First-principles data

Within Boltzmann equation in r2SCAN+rVV10, SbSe in No. 164 is found to have an average relative linewidth ⟨Γ/ω⟩ at 300 K from the r2SCAN phonon Boltzmann equation of 10.17 %.

Within Boltzmann equation in r2SCAN, MnMgTe2 in No. 122 (temperature: 300) is found to have an average relative linewidth ⟨Γ/ω⟩ at 300 K from the r2SCAN phonon Boltzmann equation of 0.98 % and a wave-like tunneling fraction of the lattice thermal conductivity at 300 K from the Boltzmann transport equation with r2SCAN of 1.59 %.

Ga2Ca3N4 in No. 142 (temperature: 300, grain: 20) was studied in Boltzmann equation in r2SCAN, where its average relative linewidth ⟨Γ/ω⟩ at 300 K from the r2SCAN phonon Boltzmann equation equals 19.29 %.

Ag2SrSe2 in No. 164 was studied in Boltzmann equation in r2SCAN+rVV10, where its average relative linewidth ⟨Γ/ω⟩ at 300 K from the r2SCAN phonon Boltzmann equation equals 11.00 %.

thallium manganese trichloride in No. 62 was studied in Boltzmann equation in r2SCAN, where its average relative linewidth ⟨Γ/ω⟩ at 300 K from the r2SCAN phonon Boltzmann equation equals 19.21 %.

Within Boltzmann equation in r2SCAN+rVV10, Hg4Te3Se in No. 31 is found to have an average relative linewidth ⟨Γ/ω⟩ at 300 K from the r2SCAN phonon Boltzmann equation of 17.52 %.

Within Boltzmann equation in r2SCAN, gadolinium scandium oxide in No. 185 (temperature: 300, grain: 20) is found to have an average relative linewidth ⟨Γ/ω⟩ at 300 K from the r2SCAN phonon Boltzmann equation of 1.61 % and a wave-like tunneling fraction of the lattice thermal conductivity at 300 K from the Boltzmann transport equation with r2SCAN of 5.74 %.

Within Boltzmann equation in r2SCAN+rVV10, GaPr3Te2 in No. 12 (temperature: 300) is found to have an average relative linewidth ⟨Γ/ω⟩ at 300 K from the r2SCAN phonon Boltzmann equation of 0.50 % and a wave-like tunneling fraction of the lattice thermal conductivity at 300 K from the Boltzmann transport equation with r2SCAN of 3.00 %.

Within Boltzmann equation in r2SCAN+rVV10, As2Te2S in No. 166 is found to have an average relative linewidth ⟨Γ/ω⟩ at 300 K from the r2SCAN phonon Boltzmann equation of 39.34 %.

Within Boltzmann equation in r2SCAN, thallium gallium ditelluride in No. 140 is found to have an average relative linewidth ⟨Γ/ω⟩ at 300 K from the r2SCAN phonon Boltzmann equation of 17.88 %.

Within Boltzmann equation in r2SCAN, BiMg3Sb in No. 156 is found to have an average relative linewidth ⟨Γ/ω⟩ at 300 K from the r2SCAN phonon Boltzmann equation of 9.60 %.

Within Boltzmann equation in r2SCAN, Cd2SbBr in I-42d is found to have an average relative linewidth ⟨Γ/ω⟩ at 300 K from the r2SCAN phonon Boltzmann equation of 15.70 %.

VMgCuO4 in No. 63 was studied in Boltzmann equation in r2SCAN, where its average relative linewidth ⟨Γ/ω⟩ at 300 K from the r2SCAN phonon Boltzmann equation equals 13.05 %.

CrAlMgS4 in No. 62 (temperature: 300) was studied in Boltzmann equation in r2SCAN+rVV10, where its average relative linewidth ⟨Γ/ω⟩ at 300 K from the r2SCAN phonon Boltzmann equation equals 0.83 % and its wave-like tunneling fraction of the lattice thermal conductivity at 300 K from the Boltzmann transport equation with r2SCAN equals 3.38 %.

LiGeSbTe3 in No. 156 was studied in Boltzmann equation in r2SCAN+rVV10, where its average relative linewidth ⟨Γ/ω⟩ at 300 K from the r2SCAN phonon Boltzmann equation equals 11.26 %.

lanthanum monogermanide in No. 63 (temperature: 300) was studied in Boltzmann equation in r2SCAN, where its average relative linewidth ⟨Γ/ω⟩ at 300 K from the r2SCAN phonon Boltzmann equation equals 1.14 % and its wave-like tunneling fraction of the lattice thermal conductivity at 300 K from the Boltzmann transport equation with r2SCAN equals 0.89 %.

Cd2GeI6 in R-3m was studied in Boltzmann equation in r2SCAN+rVV10, where its average relative linewidth ⟨Γ/ω⟩ at 300 K from the r2SCAN phonon Boltzmann equation equals 10.20 %.

Within Boltzmann equation in r2SCAN, Fe2ZnCu6Pb3S12 in No. 82 is found to have an average relative linewidth ⟨Γ/ω⟩ at 300 K from the r2SCAN phonon Boltzmann equation of 3.12 %.

SnBaI4 in No. 13 was studied in Boltzmann equation in r2SCAN, where its average relative linewidth ⟨Γ/ω⟩ at 300 K from the r2SCAN phonon Boltzmann equation equals 8.35 %.

AgSbTe in No. 12 was studied in Boltzmann equation in r2SCAN+rVV10, where its average relative linewidth ⟨Γ/ω⟩ at 300 K from the r2SCAN phonon Boltzmann equation equals 23.26 %.

HgCdTeS in R3m was studied in Boltzmann equation in r2SCAN+rVV10, where its average relative linewidth ⟨Γ/ω⟩ at 300 K from the r2SCAN phonon Boltzmann equation equals 10.27 %.

Within Boltzmann equation in r2SCAN, Mn7F16 in No. 12 (temperature: 300) is found to have an average relative linewidth ⟨Γ/ω⟩ at 300 K from the r2SCAN phonon Boltzmann equation of 3.98 % and a wave-like tunneling fraction of the lattice thermal conductivity at 300 K from the Boltzmann transport equation with r2SCAN of 23.61 %.

Within Boltzmann equation in r2SCAN, SnTi9O20 in No. 12 is found to have an average relative linewidth ⟨Γ/ω⟩ at 300 K from the r2SCAN phonon Boltzmann equation of 15.97 %.

Y4Te7 in No. 12 (temperature: 300) was studied in Boltzmann equation in r2SCAN+rVV10, where its average relative linewidth ⟨Γ/ω⟩ at 300 K from the r2SCAN phonon Boltzmann equation equals 10.27 %.

Within Boltzmann equation in r2SCAN+rVV10, Ag2RbTe2 in No. 139 (temperature: 300, grain: 20) is found to have an average relative linewidth ⟨Γ/ω⟩ at 300 K from the r2SCAN phonon Boltzmann equation of 10.14 %.

Within Boltzmann equation in r2SCAN, MgHg3Te4 in P-43m is found to have an average relative linewidth ⟨Γ/ω⟩ at 300 K from the r2SCAN phonon Boltzmann equation of 9.95 %.

Within Boltzmann equation in r2SCAN+rVV10, Hg3Tl2Te4 in No. 15 is found to have an average relative linewidth ⟨Γ/ω⟩ at 300 K from the r2SCAN phonon Boltzmann equation of 8.80 %.

Within Boltzmann equation in r2SCAN, MnCs3Br5 in No. 140 is found to have an average relative linewidth ⟨Γ/ω⟩ at 300 K from the r2SCAN phonon Boltzmann equation of 14.62 %.

In5TlS6 in No. 11 was studied in Boltzmann equation in r2SCAN, where its average relative linewidth ⟨Γ/ω⟩ at 300 K from the r2SCAN phonon Boltzmann equation equals 10.60 %.

Within Boltzmann equation in r2SCAN+rVV10, Ge3SbTe6 in No. 11 is found to have an average relative linewidth ⟨Γ/ω⟩ at 300 K from the r2SCAN phonon Boltzmann equation of 8.88 %.

Al4Mg2Ge5O18 in No. 66 was studied in Boltzmann equation in r2SCAN, where its average relative linewidth ⟨Γ/ω⟩ at 300 K from the r2SCAN phonon Boltzmann equation equals 11.78 %.

Within Boltzmann equation in r2SCAN+rVV10, Sc2SiSe in No. 141 (temperature: 300, grain: 20) is found to have an average relative linewidth ⟨Γ/ω⟩ at 300 K from the r2SCAN phonon Boltzmann equation of 0.50 % and a wave-like tunneling fraction of the lattice thermal conductivity at 300 K from the Boltzmann transport equation with r2SCAN of 1.75 %.